Calculated properties

Hf4SiP in P4/mcc, (101)-oriented surface, 8.1 Å thick film by MVS → electronic DOS in a window of about ±0.2 eV centered on the Fermi energy 0.540 states/eV per atom
SrIrNiSb2, slab cut parallel to the (100) plane, thickness t ≈ 11 Å (ordered-cell indices), Rh substitution at the outermost Ir sites by TM → electronic DOS in a window of about ±0.2 eV centered on the Fermi energy 0.651 states/eV per atom
Rh5CoAl4 in P4/mmm by HSE06 → electronic DOS in a window of about ±0.2 eV centered on the Fermi energy 0.215 states/eV per atom, spin polarization near the Fermi level -36.95 %, maximum local spin moment 2.401 μB
V7W6 in R-3m, (10-11)-oriented surface, 4.2 Å thick film by r²SCAN → electronic DOS in a window of about ±0.2 eV centered on the Fermi energy 1.393 states/eV per atom
ThCuPO in P4/nmm, (101) surface, 10.5 Å film by EV93 → electronic DOS in a window of about ±0.2 eV centered on the Fermi energy 0.080 states/eV per atom
ScNbGe in I4/mmm by TASK → electronic DOS in a window of about ±0.2 eV centered on the Fermi energy 0.865 states/eV per atom
FeCo3Pd2 in P3m1, (11-20)-oriented surface, 3.9 Å thick film by r²SCAN → electronic DOS in a window of about ±0.2 eV centered on the Fermi energy 0.712 states/eV per atom, maximum local spin moment 3.292 μB
Sc4AsSe4 in I4/m by PBEsol → electronic DOS in a window of about ±0.2 eV centered on the Fermi energy 0.280 states/eV per atom
ScPt2Zn in I-4m2 by LDA → electronic DOS in a window of about ±0.2 eV centered on the Fermi energy 0.344 states/eV per atom, ⟨vF⟩ 5.659 10⁵ m/s
Li2RuBr6 in P-31m, nanosheet, 2-layer-thick film by r2SCAN+D3(BJ) (remark: doubtful: the run may have ended in a false, metastable or unconverged electronic or spin state) → electronic DOS in a window of about ±0.2 eV centered on the Fermi energy 0.485 states/eV per atom
HfAg3 in P4/nmm, (100)-oriented surface, 4.8 Å thick film by r²SCAN → electronic DOS in a window of about ±0.2 eV centered on the Fermi energy 0.552 states/eV per atom
Sc4CN in C2/m, (010)-oriented surface, 6.5 Å thick film by HSE06 → electronic DOS in a window of about ±0.2 eV centered on the Fermi energy 0.660 states/eV per atom
CaPd2In7 in I4/mmm, (100) surface, 6.9 Å film by r²SCAN → electronic DOS in a window of about ±0.2 eV centered on the Fermi energy 0.574 states/eV per atom
NiCu3 in I4/mmm, (100) surface, 8.9 Å film by HSE06 → electronic DOS in a window of about ±0.2 eV centered on the Fermi energy 0.240 states/eV per atom
NbAu2Ag, (110) film, about 8 Å thick by SOGGA → electronic DOS in a window of about ±0.2 eV centered on the Fermi energy 0.845 states/eV per atom
MgIr8 in I4/mmm, (100) surface, 8.2 Å film by r²SCAN → electronic DOS in a window of about ±0.2 eV centered on the Fermi energy 1.188 states/eV per atom